Crystal & Space group & System & Method & Remark & Result \\
\hline
the aqueous cleavage of the Si-F bond of Si(OH)3-F by water & - & 2 further explicit waters, in pure water, associative path & PBE0-D3(BJ)/SMD//B3LYP-D4 & this method missed its lab check; in ωB97M-V/SMD it lies below a neighboring minimum, so is no barrier from that side & Gibbs energy ΔG at 25 °C of transition state 2 (2 hydrogen transfers) referenced to infinitely separated reactants 56.2 kJ mol⁻¹ \\
H-terminated Ge(110) (one H per surface Ge atom) & - & etch step (*Ge)(*GeH)GeF2 + H2O(g) → (*GeH)GeF2(OH) + *GeH (H2O breaking the Ge-Ge back bond; once the site has reacted with 1 HF), 1.36 nm² supercell & rev-vdW-DF2//r2SCAN+rVV10 & not checked against measurements & energy of adsorption before reaction (negative = favourable) -0.21 eV; reaction energy ΔE_r (product relative to isolated reactants) -0.20 eV \\
gas-phase ligand exchange Rh(hfac)(CO)2 + SiH2Cl2 → RhCl(CO)2 + SiH2ClOC(CF3)(CHC(CF3)(O)) & - & hfac: hexafluoroacetylacetonate & transition-state theory with Eckart tunneling on ωB97M-V//ωB97X-D3(BJ) & not checked against measurements; a lower saddle may exist & log10 of the fraction of collisions leading to reaction at 100 °C (high-pressure limit) -18.6; log10 of the fraction of collisions leading to reaction at 200 °C (high-pressure limit) -16.0; log10 of the fraction of collisions leading to reaction at 300 °C (high-pressure limit) -14.2; log10 of the fraction of collisions leading to reaction at 400 °C (high-pressure limit) -13.0 \\
Ti5Si3 & P63/mcm & B migration by the interstitial mechanism, in the fastest direction, along [001], under 1 bar each of B2H6 and H2, as if the solution stayed dilute and no compound formed & r2SCAN + harmonic transition-state theory & not checked against measurements; beyond the dilute limit, so only a formal value & log10 P (permeability in atoms/m/s, T = 100 °C) 4.6; log10 P (permeability in atoms/m/s, T = 400 °C) 14.8; log10 P (permeability in atoms/m/s, T = 800 °C) 19.7 \\
vacancy-compensated Ga-doped ZrO₂ (monoclinic, P21/c) with 6.25% Ga on cation sites and 1.56% vacancies on O sites & - & lattice-matched to the polar phase's (001) plane under +2% biaxial strain, own minimum-energy orientation, cation disorder from a single Zr₃₀Ga₂O₆₃ SQS & HSE06 on r2SCAN+rVV10 geometries & not checked against measurements & energy relative to the polar orthorhombic Pca2_1 film -89.2 meV per formula unit \\
clean rutile GeO₂(110) & - & ordered monolayer of the thiol C18H38S (R-SH → RS* + H*, R = octadecyl, H* on a surface anion), molecules packed at 4.2 per nm², 3 to a cell & optB88-vdW on rev-vdW-DF2 geometries & this kind of calculation missed its lab check; sensitive to the slab's thickness; such changes were mostly too negative; not every molecule is bonded to the surface; protons moved, so the layer isn't quite the equation's product & coating-induced work function change Δφ from the vacuum level shift under flat-band conditions -1.54 eV \\
monoclinic hafnium oxide & P2₁/c & Y–Nb complex (Y_Hf–Nb_Hf), charge -1, spin 1/2, about C1 symmetry, nucleus: O with 1 Hf at 2.01 Å, 1 Nb at 2.02 Å and 1 Y at 2.27 Å, 2.02 Å from the atom with the most spin & HSE06 & - & ¹⁷O HFC principal value A_ii (lowest in magnitude) -6.69 MHz; principal component of A(¹⁷O) with the second-largest magnitude 7.65 MHz; ¹⁷O principal hyperfine coupling constant (largest in magnitude) 8.76 MHz; core-polarisation term of the isotropic ¹⁷O HFCC 2.11 MHz \\
Ga at the coincidence interface of Cu(111) with N-terminated TiN(111) & - & one solute atom per 0.66 nm², matched at 4:3 surface cells, rotated by 30°, TiN strained by -2.4% and -2.4% & RPBE & the same calculation in r2SCAN missed its lab check; an idealized interface, with no sites tried inside the TiN & Rice-Wang change in work of separation per solute atom, solute on the TiN fracture surface (negative if embrittling) -0.71 eV \\
reaction Ru(cymene)(chd)* → Ru(cyclo[C(CH(CH2)(CH3))CHCHC(CH3)CHCH])(chd)* + H* on Ru(10-15) & - & chd: 1,3-cyclohexadiene, cymene: p-cymene & harmonic transition-state theory on rev-vdW-DF2 & this method missed its lab check on barriers; an adsorbate's ring lies on the surface, and has nearly left its metal & lg(k_fwd/s⁻¹) at 200 °C 6.4; lg(k_fwd/s⁻¹) at 300 °C 7.4; lg(k_fwd/s⁻¹) at 400 °C 8.2; common logarithm of the rate constant of the back reaction in s⁻¹ per site, at 300 °C and unit coverages 7.5 \\
Mo(CH2CHCH2)Cp(CO)2 adsorbed on Mo(321) precovered with 10.8 O per nm² & - & 1.67 nm² cell & RPBE//rev-vdW-DF2 & the same calculation in rev-vdW-DF2 missed its lab check on clean surfaces; an adsorbed state may be short-lived; it may split as it lands & E_ads (negative if bound) 0.29 eV \\
amorphous indium zinc oxide with an atomic In:Zn ratio of 1:1 & - & In atom (bonded to 4 O; to 5 O without the defect; 2.35 Å from the defect) at an O vacancy (charge +2; the missing O was bonded to 3 In and 1 Zn; nearest metals In at 2.0 Å, Zn at 2.2 Å, In at 2.4 Å, In at 2.5 Å and In at 3.5 Å) & r2SCAN & not checked against measurements; a learned potential made the glass; without the cell's charged background, about 0.2 eV higher per unit of positive charge; with the core hole its sign may differ & initial-state In 1s core-level binding energy shift relative to the In average in the defect-free film 0.37 eV; initial-state In 1s core-level binding energy shift relative to the same atom in the defect-free structure -0.11 eV \\
silicon & - & Co–In complex (Coᵢ–In_Si), charge 0, spin 1, about C3v symmetry, nucleus: Si with 4 Si at 2.36 to 2.39 Å and 1 Co at 2.73 Å, 2.73 Å from the atom with the most spin, mean of 3 alike & PBEsol on HSE06 geometries & the isotropic part lacks core polarization & isotropic HFCC of ²⁹Si -7.64 MHz; ²⁹Si anisotropic HFCC A_aniso (A∥ = A_iso + 2A_aniso) 0.69 MHz \\